Calculated properties

Calculations on NbTi2N3 (Immm) (-2% biaxial strain in the (010) plane) with r2SCAN meta-GGA yield a DOS near EF (about ±0.4 eV) of 0.394 states/eV per atom.

Calculations on neutral Pt on the Ge site (Pt_{Ge}) (site 1 of 3) in Zn3PtSr2Ge4 (P-4m2) (30-atom supercell) with r²SCAN+SOC yield a DOS near EF (about ±0.4 eV) of 0.358 states/eV per atom.

Calculations on a P atom occupying a S lattice site (P_{S}) (site 2 of 2) in Sc6Se2S3 (C2/m) (1 in every 9 substituted) with HSE06 hybrid DFT yield a DOS near EF (about ±0.4 eV) of 0.387 states/eV per atom.

With GGA-PBEsol, we obtain for neutral Co on the Zn site (Co_{Zn}) in SnZnCoO4 (Imma) (28-atom supercell) a DOS near EF (about ±0.4 eV) of 0.500 states/eV per atom, a spin polarization around the Fermi energy of -78.39 %, a total spin magnetic moment of the cell of 15.02 μ_B and a largest atomic spin magnetic moment of 2.540 μ_B.

Calculations on an Au atom occupying a Pd lattice site (Au_{Pd}) (next to 4 Pd and 8 Pt) in Pd3Pt4Ir (C2/m) (1 in every 12 substituted) with HSE06 hybrid DFT yield a DOS near EF (about ±0.4 eV) of 1.016 states/eV per atom.

Calculations on a neutral Ba vacancy (site 1 of 2) in Ba2IrO6 (P63mc) (54-atom cell) with r²SCAN+SOC yield a DOS near EF (about ±0.4 eV) of 0.510 states/eV per atom.

With rev-vdW-DF2, we obtain for Zr3SSe3Te2 (Cm) a DOS near EF (about ±0.4 eV) of 0.223 states/eV per atom.

With GGA-PBEsol, we obtain for an Au atom occupying a Ga lattice site (Au_{Ga}) in GaTa2C MAX phase (P6_3/mmc) (1 in every 8 substituted) a DOS near EF (about ±0.4 eV) of 0.361 states/eV per atom.

Calculations on a neutral Sb vacancy (V_{Sb}) in BiZr6Sb (Pm-3) (32-atom supercell) with r2SCAN meta-GGA yield a DOS near EF (about ±0.4 eV) of 1.234 states/eV per atom.

With DFT-LDA, we obtain for a Co atom occupying a W lattice site (Co_{W}) in D019 Ir3W (1 in every 6 substituted) a DOS near EF (about ±0.4 eV) of 0.653 states/eV per atom, a spin polarization around the Fermi energy of -10.32 %, a total spin magnetic moment of the cell of 3.173 μ_B and a largest atomic spin magnetic moment of 1.932 μ_B.

With r2SCAN meta-GGA, we obtain for a Mn atom occupying a Pd lattice site (Mn_{Pd}) in MoSi2-type PdTi2 (I4/mmm) (1 in every 9 substituted) a DOS near EF (about ±0.4 eV) of 0.723 states/eV per atom.

With optB88-vdW, we obtain for a Br atom occupying a Te lattice site (Br_{Te}) (site 2 of 5) in Pt4S3Te5 (P3m1) (1 in every 20 substituted) a DOS near EF (about ±0.4 eV) of 0.362 states/eV per atom.

With HSE06 hybrid DFT, we obtain for neutral Ti on the In site (Ti_{In}) in In3Rh2Ti3 (P-62m) (24-atom supercell) a DOS near EF (about ±0.4 eV) of 0.492 states/eV per atom.

Calculations on Bi substituting for Te in In2Te (P-3m1) (1 in 9) with HSE06 hybrid DFT (remark: doubtful) yield a DOS near EF (about ±0.4 eV) of 0.240 states/eV per atom.

With GGA-PBEsol, we obtain for NdTl3 (Pm-3m) a DOS near EF (about ±0.4 eV) of 1.900 states/eV per atom and a largest atomic spin magnetic moment of 3.420 μ_B.

Calculations on a neutral O vacancy (V_{O}) (4-fold site) in Bi2RuLiO6 (P2_1/c) (40-atom supercell) with GGA-PBEsol (remark: not the ground state; doubtful: the moment doesn't fit the electron count, so bands are partly filled on this k-mesh) yield a DOS near EF (about ±0.4 eV) of 0.364 states/eV per atom, a spin polarization around the Fermi energy of -19.71 %, a total spin magnetic moment of the cell of 9.026 μ_B and a largest atomic spin magnetic moment of 1.322 μ_B.

With HSE06 hybrid DFT, we obtain for RuTa11 (Immm) a DOS near EF (about ±0.4 eV) of 0.848 states/eV per atom.

With HSE06 hybrid DFT, we obtain for TiCu3S4 (I-42m) a DOS near EF (about ±0.4 eV) of 0.593 states/eV per atom.

Calculations on TiHf6N7 (R-3m) with r²SCAN+SOC yield a DOS near EF (about ±0.4 eV) of 0.313 states/eV per atom.

Calculations on a neutral Bi vacancy (V_{Bi}) in Bi4SnCa2 (I4/mmm) (28-atom supercell) with GGA-PBEsol yield a DOS near EF (about ±0.4 eV) of 0.481 states/eV per atom.

With DFT-LDA, we obtain for Sc2Y3Sb3 (P6_3/mcm) a DOS near EF (about ±0.4 eV) of 0.859 states/eV per atom.

With r²SCAN+rVV10, we obtain for a neutral interstitial O atom (O_{i}) in AlZn (P4/nmm) (32-atom supercell) (remark: doubtful) a DOS near EF (about ±0.4 eV) of 0.305 states/eV per atom.

With r²SCAN+SOC, we obtain for a Ca atom occupying a Mg lattice site (Ca_{Mg}) (site 2 of 3) in Cu2LaMg6 (P4/mmm) (1 in every 24 substituted) a DOS near EF (about ±0.4 eV) of 0.521 states/eV per atom.

With HSE06 hybrid DFT, we obtain for Ti4Nb3 (P21/m) a DOS near EF (about ±0.4 eV) of 1.097 states/eV per atom.

With HSE06 hybrid DFT, we obtain for Ta substituting for In in D019 Ti3In (P63/mmc) (1 in 6) a DOS near EF (about ±0.4 eV) of 0.672 states/eV per atom.

Calculations on a neutral Hf vacancy (site 1 of 3) in Hf3TiNbN5 (R3m) (40-atom cell) with AM05 yield a DOS near EF (about ±0.4 eV) of 0.316 states/eV per atom.

With SCAN+rVV10, we obtain for a Ti atom occupying a Nb lattice site (Ti_{Nb}) in WNbTa2C3 (R3m) (1 in every 4 substituted) a DOS near EF (about ±0.4 eV) of 0.366 states/eV per atom.

Calculations on HfScP2 (I4_1/amd) with GGA-PBEsol yield a DOS near EF (about ±0.4 eV) of 0.314 states/eV per atom.

With r2SCAN meta-GGA, we obtain for a F atom occupying a B lattice site (F_{B}) in MnB2 (P6/mmm) (1 in every 16 substituted) a DOS near EF (about ±0.4 eV) of 0.244 states/eV per atom, a spin polarization around the Fermi energy of 9.23 %, a total spin magnetic moment of the cell of 2.42 μ_B and a largest atomic spin magnetic moment of 3.417 μ_B.

With GGA-PBEsol, we obtain for a neutral Al vacancy (V_{Al}) in Al2Ti5C2N (R-3m) (40-atom supercell) a DOS near EF (about ±0.4 eV) of 0.470 states/eV per atom.

Calculations on a neutral S vacancy (V_{S}) in a sheet of Nb2CSSe (35-atom supercell) with MVS yield a DOS near EF (about ±0.4 eV) of 0.291 states/eV per atom.

With OFR2, we obtain for WRu3Ge4 (R3) a DOS near EF (about ±0.4 eV) of 0.612 states/eV per atom.